According to DFT (PBE), a two-dimensional structure of rhombohedral VMn3O8 [R-3m] (2 layers) has a net spin moment of 0.83 μ_B/atom.
According to SevenNet-l3i5 (machine-learned potential), cubic VFeBi [F-43m] has a highest phonon frequency at q = 0 for the cell used in the calculation of 221.9 1/cm.
At the HSE06 hybrid DFT level, a neutral missing As atom (next to 3 Al and 1 Ga) in trigonal GaAl2As3 [P3m1] (under +1% of biaxial strain in the (0001) plane ({111} on the underlying cubic axes), 54-atom cell) (remark: doubtful) shows a calculated widest band gap in the vicinity of the Fermi level of 0.973 eV and a net spin magnetization integrated over the cell of 1 μB.
At the DFT (PBE) level, Pt substituting for Ni in Ni [Fm-3m] (1 in 27) shows a DOS within ~0.4 eV of E_F of 1.513 states/eV per atom, a DOS spin polarization near E_F of -70.88 %, a net spin magnetization integrated over the cell of 17.87 μB and a largest local spin magnetic moment μ_spin of 0.735 μB.